Relaxed structures from a DFT study of the aqueous cleavage of the Si-O bond of Si(OH)3-OC(O)CH3 (a cluster model of deposited SiO2) by HF with H3O⁺; 3 further explicit waters, its parts already together

They can include metastable forms and fragments. Learned potentials proposed many of the starting structures.

The reactants' complex (2 C, 1 F, 16 H, 9 O and 1 Si atoms, charge +1, singlet), relaxed in B3LYP-D4 in a continuum of water:
29
pbc="F F F"
C 2.337 -2.056 1.109
C 1.803 -0.699 0.782
O 2.441 0.158 0.18
O 0.567 -0.404 1.172
Si -0.726 -1.23 1.834
O -1.707 0.046 2.101
O -1.268 -2.337 0.797
O -0.355 -1.926 3.248
F -1.762 -1.582 -1.664
O -1.332 2.102 0.299
O 1.091 2.231 -0.608
O -1.771 0.757 -2.055
O 0.606 1.707 -3.119
H 2.329 -2.198 2.201
H 3.355 -2.17 0.722
H 1.68 -2.824 0.669
H -2.583 -0.081 2.498
H -1.463 -2.078 -0.141
H -0.036 -2.841 3.283
H -1.727 1.249 -1.197
H -1.518 1.472 1.033
H 0.165 2.203 -0.178
H -1.785 2.932 0.517
H 0.954 2.07 -1.6
H 1.629 1.44 -0.254
H -0.956 1.031 -2.539
H -1.752 -0.525 -1.833
H 0.553 2.466 -3.724
H 1.229 1.086 -3.533

The products' complex (2 C, 1 F, 16 H, 9 O and 1 Si atoms, charge +1, singlet), relaxed in B3LYP-D4 in a continuum of water:
29
pbc="F F F"
C 2.491 1.889 -1.691
C 2.048 1.006 -0.566
O 2.499 -0.12 -0.364
O 1.117 1.553 0.202
Si -0.048 -2.706 0.005
O -0.459 -1.769 -1.282
O -1.366 -2.962 0.898
O 1.174 -2.063 0.85
F 0.39 -4.154 -0.528
O -2.327 -0.515 1.702
O -2.334 0.114 -0.801
O 0.252 0.182 2.288
O -1.291 2.405 -0.997
H 2.922 2.814 -1.277
H 1.616 2.176 -2.294
H 3.23 1.374 -2.316
H 0.228 -1.445 -1.888
H 0.842 0.982 0.989
H 1.728 -1.345 0.429
H -1.912 1.063 -0.921
H -3.047 -0.325 2.323
H -1.659 -0.559 -1.1
H -1.497 -0.136 2.085
H -1.165 2.697 -1.915
H -2.441 -0.049 0.201
H 0.639 -0.709 2.163
H 0.575 0.501 3.146
H -0.389 2.278 -0.633
H -1.816 -2.176 1.292

An intermediate (2 C, 1 F, 16 H, 9 O and 1 Si atoms, charge +1, singlet), relaxed in B3LYP-D4 in a continuum of water:
29
pbc="F F F"
C 2.021 -1.928 0.911
C 0.639 -1.392 0.789
O -0.331 -2.191 1.096
O 0.365 -0.221 0.437
Si 1.303 1.295 -0.176
O 2.082 1.304 1.28
O -0.252 1.944 -0.292
O 1.809 0.344 -1.448
F 2.043 2.695 -0.755
O -2.57 -0.886 0.823
O -0.23 -1.129 -2.59
O -1.989 0.276 -1.437
O -2.039 1.489 1.899
H 2.639 -1.575 0.077
H 2.452 -1.526 1.843
H 2.009 -3.023 0.962
H -1.238 -1.727 1.01
H -1.329 -0.34 -1.964
H 2.372 0.795 -2.095
H 2.714 2.029 1.397
H -2.468 -0.047 1.361
H -1.546 1.481 2.733
H -3.426 -1.282 1.051
H 0.586 -0.666 -2.279
H -0.226 -1.052 -3.557
H -1.405 0.993 -1.037
H -2.324 -0.254 -0.64
H -0.28 2.859 -0.614
H -1.38 1.735 1.215
